First-principles data

ωB97M-V/C-PCM//B3LYP-D4 run on splitting of the Ge-Ge bond by aqueous F⁻ in the Ge(GeH3)2(OH)-GeH3 cluster representing germanium, 3 more waters included explicitly, 1 mol dm⁻³ etchant, proceeds directly with no adduct (remark: this method missed its lab check; the change with temperature is unreliable; ωB97M-V's barriers for Ge and SiGe are far above those from measured etch rates) finished: log10 of the pseudo-first-order Eyring rate constant per bond in s⁻¹ at 80 °C and 1 mol/L etchant = -6.9
ωB97M-V//ωB97X-D3(BJ) run on the gas-phase ion-pair formation e⁻ + Cu(OH)(dmap) → Cu(OH)⁻ + dmap⁺ (rearranged) + e⁻, dmap: 1-dimethylamino-2-propoxo (remark: not checked against measurements) finished: 0 K thermochemical threshold energy = 7.14 eV
a collision-limit estimate on PBE0-D3(BJ) run on the gas-phase reaction MoF5(NEtMe) → MoF5 + NEtMe (remark: not checked against measurements) finished: log10 of an upper bound on the high-pressure rate constant in s⁻¹ at 200 °C = -1.0, log10 of an upper bound on the high-pressure rate constant in s⁻¹ at 300 °C = 2.6, log10 of an upper bound on the high-pressure rate constant in s⁻¹ at 400 °C = 5.2
transition-state theory on HSE06-D3(BJ)//r2SCAN+rVV10 run on a-Si3N4 with an areal density of 4.3 per nm² for NH2 and 4.3 per nm² for NH, reaction [C5H7O2]* + Mo(NtBu)2(NMe2)2 → NMe2* + [C5H7O2]Mo(NtBu)2(NMe2) (Mo(NtBu)2(NMe2)2 = bis(tert-butylimido)bis(dimethylamido)molybdenum) at a full inhibitor layer of acetylacetone (enol) (bound by Hacac + NH2* → C5H7O2* + NH3; 3.4 per nm²), at a gas pressure of 10 Pa, in a 1.16 nm² simulation cell (remark: not checked against measurements; crowded by its periodic images; from a constrained structure, not a true saddle; its edge-sharing tetrahedra may be unusually reactive; one patch of a glass that a learned potential made; the slab has a lower form; with estimated vibrations) finished: Arrhenius activation energy E_a with the adsorbed state as initial state, T = 250 °C = 5.91 eV, log10 of the surface reaction rate constant relative to the adsorbed state, k in s⁻¹, T = 250 °C = -46.3
HSE06 on r2SCAN geometries run on amorphous indium gallium zinc oxide with an atomic ratio of In:Ga:Zn = 3:1:2, O atom (bonded to 4 In at 2.10 to 2.24 Å), defect-free, melt-quenched sample 4 (remark: such values missed their lab check; a learned potential made the glass; the sign means little, as η is near 1) finished: NQCC C_Q for ¹⁷O = -1.75 MHz
HISS run on monoclinic ZrO2 (space group P21/c), vacancy of Zr, net spin 1 μB at charge -3 and 0 μB at charge -4 (remark: one charge is never the lowest (negative U); the host also self-traps holes; such barriers missed their lab check, and real ones can be far lower) finished: activation barrier for capture of a hole at charge -4, Marcus model = 0.06 eV
DFT (LDA) run on wurtzite-structure BeO with 16.7% of its cation sites occupied by Zn, no applied stress, one SQS realization with cell contents Be40Zn8O48, uniformly poled (one domain) (remark: not checked against measurements) finished: elastic constant C11 = 389 GPa, elastic constant C12 = 140 GPa, elastic constant C13 = 112 GPa, elastic constant C33 = 423 GPa, elastic constant C44 = 112 GPa
DFT-HSE06 run on SiO2 on 4H-SiC(11-20), C atom (bonded to 4 Si at 1.86 to 1.88 Å; 3.1 Å from the defect's centre; 5.3 Å into the 4H-SiC from the interface) at a C vacancy (charge 0; 3.8 Å into the 4H-SiC from the interface) in a stack (remark: one small model of the interface) finished: q_IAO(C) in the ground state = -1.06 e